Calculated properties

A Si vacancy (charge +1; spin moment 1 μB; 3.4 Å into the Si from the interface; nearest its centre are Si at 0.3 Å, Si at 2.2 Å and Si at 2.4 Å) in a stack of model structure 3 for the SiO₂-on-Si(001) system was studied in PBEsol on HSE06 geometries (remark: atoms' shifts narrowly missed their lab check; one small model of the interface; atoms move off their sites; the defect has rebonded away from its first site), where its change in initial-state O 1s binding energy caused by the defect at one atom 3.8 Å from its centre equals 1.19 eV, its initial-state ΔBE(Si 2p) due to the defect (avg. of 4 atoms, 3.8 Å from defect center) equals 0.20 eV, its change in initial-state O 1s binding energy caused by the defect at one atom 3.9 Å from its centre equals 0.44 eV, its defect-induced initial-state Si 2p binding-energy shift for one atom 3.9 Å from the defect center (lower-valued of 2 site types at that distance) equals 0.20 eV, its initial-state Si 2p BE shift due to the defect for the atom with the higher of 2 distinct values 3.9 Å from its center equals 0.34 eV and its change in initial-state Si 2p binding energy caused by the defect at one atom 4.0 Å from its centre equals 0.16 eV.
Within RPBE on r2SCAN geometries, niobium replacing silver at the intrinsic stacking fault on the (111) plane in elemental silver (space group Fm3̄m, no. 225) (remark: not checked against measurements) is found to have a segregation energy at the site closest to the fault plane (negative = bound) of 0.041 eV and an E_seg at the most stable site near the fault, negative for binding of 0.004 eV.
An O atom (bonded to 3 In; 3.63 Å from the defect) at interstitial H (charge +1; as a hydroxyl; nearest metals In at 2.6 Å, In at 2.7 Å, In at 2.8 Å, In at 2.9 Å and In at 2.9 Å) in amorphous In2O3 was studied in r2SCAN (remark: such values missed their lab check; a learned potential made the glass), where its C_Q(¹⁷O) equals 5.91 MHz and its quadrupolar asymmetry parameter ηQ equals 0.33.
The ligand transfer F* + TiCl4 → Cl* + TiFCl3, which hands Cl to a top Sn atom (originally bonded to 6 F; already with 2 Cl in place of as many F) on SnF₄(001) slab (in-plane supercell area: 1.65 nm2) was studied in RPBE//r2SCAN+rVV10 (remark: not checked against measurements; a state may be metastable), where its reaction energy ΔE = E(separated products) − E(separated reactants), lowest-energy surface structure found equals -0.07 eV.
Within HSE06, an O vacancy near an interface of the Al₂O₃/SiO₂/Si(001) stack (depth 2.6 Å in a-SiO₂ from interface 4, the lower face of Si(001), with 2 Si nearest neighbours) (remark: one site in one model; the defect moves or rebonds away from this site) is found to have a total spin moment in charge state +1 of 1 μ_B, a shortest Si-Si distance across the vacancy in charge state +1 of 3.89 Å and a largest atomic Hirshfeld spin population, on Si, charge state +1 of 0.56 μ_B.
Within r2SCAN on HSE06 geometries, an O-for-N substitution next to a C-for-B substitution (ON–CB) in boron nitride (space group F4̄3m, no. 216) (charge -1, spin 1/2, about Cs symmetry, nucleus: O with 3 B at 1.46 to 1.52 Å, part of the defect, 2.1 Å from the atom with the most spin) is found to have a ¹⁷O nuclear quadrupole coupling e²Qq/h of 9.93 MHz and an atomic spin population (Voronoi partitioning) of 0.058 electrons.
Ga–O bond cleavage by HF in the gallium silicate cluster model Ga(OH)₂(H₂O)-OSi(OH)₃ in aqueous solution (explicit solvation by 3 further H2O, 1 mol dm⁻³ etchant, mechanism in which the metal first coordinates the new ligand) was studied in ωB97M-V/SMD//B3LYP-D4 (remark: this method missed its lab check; the metal has fewer neighbors than in many solids, so may react far more easily than its film; the metal may hold too few waters; ωB97M-V's barriers on metals are below measured ones; forms with a further bridge, which can be much lower, were left out), where its gas-phase electronic contribution to the activation free energy at 25 °C equals 29.6 kJ/mol, its contribution of implicit solvation to the free energy of activation at 25 °C equals 2.8 kJ/mol, its ΔZPE term of the free-energy barrier ΔG‡ at 25 °C equals -2.8 kJ/mol, its ΔH_therm contribution to ΔG‡(25 °C) equals -1.2 kJ/mol and its −TΔS‡ at 25 °C equals 1.5 kJ/mol.
The reaction Zn-O + H2S → Zn-SH + H-O of one molecule with one Zn-O bond in non-crystalline InGaZnO₄ (at one 2.06 Å bond picked as typical, with the attacked Zn bonded to 5 O, and the leaving O to 1 Ga, 1 Zn and 2 In at angles of 95°, 104° and 125° to the bond) was studied in r2SCAN on r2SCAN+rVV10 geometries (remark: the same calculation in r2SCAN+rVV10 missed its lab check on reaction energies; a learned potential made the glass; other bonds change too; the search is unsure in glasses with a metal; the molecule falls apart with no barrier; includes a lasting rearrangement of the glass), where its ΔEr with respect to the isolated gas molecule and the empty glass host (exothermic if < 0) equals 2.08 eV.
Within harmonic transition-state theory on rev-vdW-DF2, the reaction CHCCHCC* → CCCHCC* + H* on Al/Ru-terminated RuAl(110) (remark: this method missed its lab check on barriers) is found to have a log10 of the forward rate coefficient in s⁻¹ at 200 °C of 4.7, a log10 of the forward rate coefficient in s⁻¹ at 300 °C of 6.2, a log10 of the forward rate coefficient in s⁻¹ at 400 °C of 7.3 and a log₁₀(k_−1/s⁻¹), reverse step, per site with θ = 1 for each reacting adsorbate, T = 300 °C of 7.7.
The recoil ejection of AlCl from the surface of clean Al(111) + 1.2 Cl/nm² (kick along the outward normal to the group fragment of 1 Al and 1 Cl as a whole, which has 6 Al-Al bonds to the surface and whose Al lies 2.18 Å below the highest atom, 0.83 nm² cell at 0 K) was studied in RPBE on r2SCAN geometries (remark: the same calculation in r2SCAN missed its lab check on differences between elements' cohesive energies), where its frozen-atom removal energy (to take neutral fragment of 1 Al and 1 Cl far away with every atom frozen) equals 1.83 eV.
Within PW6B95-D3(BJ)//ωB97X-D3(BJ), the reactant complex of the gas-phase protolysis WBr5 + HN(CH3)2 → W(N(CH3)2)Br4 + HBr (doublet) (remark: not checked against measurements; strong spin-orbit coupling is left out) is found to have a ΔH_298 with respect to the isolated reactants of -119.8 kJ/mol.
Within HSE06, an O vacancy with added H near the interface of monoclinic HfO₂(001) on amorphous SiO₂ (d_int = 0.6 Å (in a-SiO₂, from interface #1)) (remark: one site in one model; a metastable level; its rebonding leaves an atom further out short of a bond; this method missed its lab check) is found to have a CTL (0/-1) relative to the m-HfO₂ VBM of 4.48 eV.
Within PBEsol, the band of the Si-O stretch of OH bonded to Si (mixed with the motion of the slab's own bonds; the 3rd highest in wavenumber of 3 such; one mode per cell) at the reacting site after the step O-H* + HfCl4 → O-HfCl3* + HCl on amorphous SiO2 with 4.1 OH per nm² (1.5 nm² cell) (remark: one small patch, and a learned potential made the glass; the product may have lower forms) is found to have an average bond length for the stretching mode of 1.633 Å.
Within PW6B95-D3(BJ)//ωB97X-D3(BJ), the gas-phase protolysis Ta(OH)3I2 + H2O → Ta(OH)4I + HI (remark: the same calculation in ωB97M-V missed its lab check on transition metals' reaction enthalpies) is found to have an enthalpy of reaction at 298 K of -1.2 kJ/mol.
The reaction Si-Si + HBr → Si-Br + H-Si of one molecule with one Si-Si bond in non-crystalline SiOₓ of composition x = 1.75 (Si₄₀O₇₀ cell) (reaction at one typical bond 2.38 Å long, with 3 O and 1 Si around the attacked silicon and 3 O and 1 Si around the outgoing one, whose remaining bonds lie 107°, 108° and 118° from the reacting bond) was studied in r2SCAN+rVV10 (remark: this method missed its lab check on reaction energies; the glass is a bond-switching model), where its ΔEr with respect to the isolated gas molecule and the empty glass host (exothermic if < 0) equals 0.41 eV.
SiH3CH3 adsorbed on Si-terminated PtSi(011) (axes b < a < c) precovered with 4.4 PF3 per nm² (periodic surface cell of 1.58 square nanometres) was studied in r2SCAN+rVV10//rev-vdW-DF2 (remark: the same calculation in rev-vdW-DF2 missed its lab check on clean surfaces; the layer rearranges into a lower form than its reference; the search may have missed a lower arrangement of the layer), where its adsorption energy, with more negative values meaning stronger binding equals -0.33 eV and its ΔE_ads relative to the clean surface (positive = weaker adsorption) equals 0.00 eV.
H2O, assisted by H₃PO₄, cleaving the Si-Si bond of SiF₂-Si in water on an edge of a ten-atom silicon cluster capped with H modelling a (100) surface (3 extra explicit H2O, [etchant] = 1 M, associative pathway) was studied in LC-ωPBE-D3(BJ)/SMD//B3LYP-D4 (remark: this method missed its lab check), where its G(reactant complex) − G(separated reactants) at 25 °C equals 18.1 kJ/mol, its Gibbs energy change at 25 °C on going from the separated reactants to transition state 1 (Si-O formation accompanied by 2 H transfers) equals 56.3 kJ/mol, its G(adduct intermediate) − G(separated reactants) at 25 °C equals 32.2 kJ/mol, its G_rel of TS2 (Si–Si scission + 2 H transfers, 25 °C, zero at isolated reactants) equals 94.2 kJ/mol and its relative free energy of the product complex (PC) at 25 °C, with the sum of the isolated reactants set to zero equals -58.2 kJ/mol.
An O atom (bonded to 4 In; 3.92 Å from the defect) at an O vacancy holding one H (charge -1; as H on metal; the missing O was bonded to 3 In; nearest metals In at 1.8 Å, In at 2.1 Å, In at 2.4 Å, In at 3.4 Å and In at 3.6 Å) in amorphous In-Zn oxide (In:Zn = 5:1) was studied in r2SCAN (remark: not checked against measurements; a learned potential made the glass; it may ionize in a larger cell; metals trap two of the electrons, and in HSE06 such forms are almost never as stable as charge +1; without the cell's charged background, about 0.2 eV higher per unit of positive charge; with the core hole its sign may differ), where its initial-state O 1s binding energy relative to the average for oxygen in the defect-free film equals -0.08 eV and its initial-state ΔBE(O 1s) vs. the same atom without the defect equals -0.10 eV.
Within a mean-field microkinetic model on RPBE//rev-vdW-DF2 (worse than guessing on published processes), thermal ALD of TiSi2 on Si/Ti-terminated C54-TiSi2(131) (axes a < b < c) from Ti(CH3CH(CH3)O)4, then SiH2Cl2 (doses: 10 Pa for 2 s then 100 Pa for 10 s, with 5 s purges) (remark: this model missed its lab check; growth from the precursor alone may be false; the model has no sink for the precursor's carbon, so any that stays limits growth; saturation is unsure, as dense layers rebuild the surface; no growth of TiSi2, with solid SiC favoured; that may be false, as this functional puts deposition too far uphill) is found to have a net growth per cycle of silicon at a deposition temperature of 100 °C of 0.00 atoms/nm², a net growth per cycle of titanium at a deposition temperature of 100 °C of 0.00 atoms/nm², a net growth per cycle of silicon at a deposition temperature of 200 °C of 0.10 atoms/nm² and a net growth per cycle of titanium at a deposition temperature of 200 °C of 0.051 atoms/nm².
Within HISS, a Ni interstitial defect next to a substitutional In impurity (Niᵢ–In_Si) in diamond cubic silicon (spin magnetic moments of 1 and 0 μB in charge states 0 and -1, respectively, metastable in charge state 0) (remark: such values missed their lab check) is found to have an optical ionization energy (vertical) for electron detrapping from charge -1 of 1.01 eV, a vertical transition energy for radiative hole capture, initial charge state -1 of 0.41 eV and a vertical hole photoionization energy of the defect in charge state 0 of 1.37 eV.
Within HSE06, Ge on Ga's site next to Mn on Ga's site in wurtzite GaN (space group P63mc) (net spin 3 μB at charge +2 and 4 μB at charge +1) (remark: the pair isn't bound at some charges) is found to have a configuration coordinate displacement ΔQ for the +2/+1 transition of 1.38 amu^½ Å and a maximum displacement of any atom between the q = +2 and q = +1 geometries of 0.14 Å.
NH₃-assisted hydrolysis of the Si–N bond in the SiCN cluster model Si(CH₃)(OH)₂-NHSiH₃ in aqueous solution (3 extra explicit H2O, [etchant] = 1 M, associative pathway) was studied in ωB97M-V/SMD//B3LYP-D4 (remark: this method missed its lab check; in ωB97M-V/SMD it lies below a neighboring minimum, so is no barrier from that side), where its G(TS3, Si-N breaking) − ΣG(isolated reactants) at 25 °C equals 39.8 kJ/mol.
Within rev-vdW-DF2, the dissociation of adsorbed SiH₂Br₂ into adsorbed SiHBr₂ and H on Mo/Si-terminated tetragonal MoSi₂(110) (remark: this method missed its lab check; it probably has a faster way to split; no saddle was found on the path) is found to have a maximum energy along the proposed reaction path, relative to the adsorbed reactant of 0.01 eV and a peak energy of the proposed reaction pathway with respect to the gaseous reactant of -2.15 eV.
Within HSE06 ΔSCF on r2SCAN geometries, a substitutional Bi impurity next to a substitutional Al impurity (BiGe–AlGe) in diamond-cubic germanium (at the measured lattice, charge 0, atom: Ge with 1 Al at 2.42 Å and 3 Ge at 2.44 Å, 2.4 Å from the defect) (remark: such values missed their lab check; one k-point can split like atoms by about 0.3 eV) is found to have a change in germanium 2p binding energy from its perfect-crystal value of -0.37 eV.
GaSb (F-43m) at a substitutional S doping level of 2.7×10²⁰ cm⁻³ (Sb-site dopant fraction x = 1.56%) (without spin-orbit coupling, r2SCAN+rVV10 cell size and shape kept as before doping, periodically spaced neutral dopants) was studied in r2SCAN (remark: not checked against measurements; the conduction band edge is ill-defined), where its energy shift on doping of the lowest component of the split conduction band minimum equals -0.311 eV, its Bloch spectral weight of the lowest-lying level of the split CB edge equals 45 %, its ΔEC on doping, 2nd-lowest sublevel of the split edge equals 0.090 eV and its Bloch spectral weight of the next-to-lowest level of the split CB edge equals 47 %.
An unsupported 1.13-nm-thick nanosheet with (111) faces, made of platinum (space group Fm3̄m, no. 225) (slab of 5 atomic layers, ordered F adlayer (7.5 atoms/nm²) on the top surface) was studied in PBEsol + non-self-consistent spin-orbit coupling, where its DOS at EF per conductor atom equals 1.81 states/(eV atom).
Co(CO)₄* → Co(CO)₃* + CO* on N(CH₃)₂-precovered (2.6 nm⁻²) Co/Si-terminated CoSi(100) (periodic surface cell of 1.17 square nanometres) was studied in RPBE//rev-vdW-DF2 (remark: an adsorbed state may be short-lived; it may split as it lands; the barrier may be too high, as the path starts above the reactants' lowest state; the saddle is mainly another motion than the bond's breaking), where its forward activation barrier from the adsorbed reactant equals 0.77 eV.
Bi on S's site in Ge4Se3S (space group P-1) (an ordered alloy) was studied in HSE06 (remark: a charge may not be stable; a further charge may be stable; not checked against measurements), where its maximum stable charge state, q_max equals 1 e.
Within r2SCAN+rVV10, the etch step NF3(g) → 2 F (each on 1 Al) + NF (on 2 Al and 2 O), with the surface's Al-O formed, and Al-O parted (NF3 breaking its N-F bond) on amorphous Al₂O₃ (bare surface) (lateral cell size: 1.11 nm²) (remark: not checked against measurements; one patch of a glass that a learned potential made) is found to have an Ea (from the adsorbed state) of 0.14 eV, a ΔE‡ measured from the separated reactants of -0.36 eV and an activation energy of the reverse reaction of 3.85 eV.
Within r2SCAN, a Co-for-Ga substitution (CoGa) in gallium antimonide-I (lowest-energy structure taken separately for each charge) (remark: not checked against measurements) is found to have a relaxation volume for q = -1, EF at the VBM of -7.9 Å³, a V_rel (q = -1, EF = CBM) of -30.5 Å³, a biaxial strain coefficient of the formation energy ((001) plane, tensile strain positive) in charge state -1, Fermi energy at the valence-band maximum of 30 meV/% and a first derivative of the defect formation energy with respect to tensile strain, [110] uniaxial stress, q = -1, Fermi level pinned at the top of the valence band of 15 meV/%.
Within r2SCAN+rVV10, a lone Ag adatom at a square-microfaceted A step on Ir(111) is found to have a minimum Ir distance at the step's foot of 2.76 Å, a QTAIM charge at the foot of the step of 0.22 e and a magnitude of the Hirshfeld-partitioned spin moment at the step foot of 0.00 μ_B.
Within r2SCAN+rVV10, the reaction Si-N + H2 → Si-H + H-N of one molecule with one Si-N bond in amorphous Si4O5N2 (at one 1.8 Å bond picked for a low transition state, with the attacked Si bonded to 3 N and 1 O, and the leaving N to 3 Si at angles of 88° and 129° to the bond, in the product) (remark: a learned potential made the glass) is found to have a Bader charge on Si at the site of attack of 3.04 e, a Bader effective charge of the departing N atom of -1.98 e, a Bader charge q of the attacking H from the incoming molecule of -0.69 e and a Bader charge on the transferred H atom of 0.44 e.